Simulation summary

* TiNbO4 in I-4m2, +0.8% biaxial strain in the (001) plane: PBE ε_⊥ (normal to the (001) plane) -1.335 %
* GaAl3N4 in Pm-3m, #221, (001) in-plane biaxial strain of +2.25%: PBEsol strain energy 11.06 meV/atom, average in-plane stress (tensile positive) 8.841 GPa
* Ga3InP4 in R3m, #160, ε_[1-100] = +1.2%, uniaxial: LDA calculated band-gap energy 0.85 eV
* moissanite-6H (SiC), initially P63mc, polymorph 2: LDA calculated band-gap energy 1.98 eV; vs experimental value: band gap 3.0 eV (6H, 298 K)
* TiMo3N4 in P2/m: r2SCAN V/N 9.9 Å³ per atom
* NiFe in P2/m: PBE unit cell dimension a 4.397 Å, unit-cell edge length b 2.522 Å, cell length c 8.352 Å, mass density 8.337 g/cm^3, average nearest-neighbour interatomic distance 2.498 Å, interaxial angle β in the conventional cell 99.80 deg; vs experimental value: NiFe (tetrataenite, P4/mmm): density 8.28 g/cm³
* Mg2CdZnO4 in Pm, +1% biaxial strain in the (001) plane: PBEsol (remark: doubtful) direction-averaged optical dielectric constant 4.205, orientationally averaged refractive index in the long-wavelength limit 2.051
* PbCaTa2O6 in P4/mmm, at 8 GPa: PBEsol V/N 12.4 Å³ per atom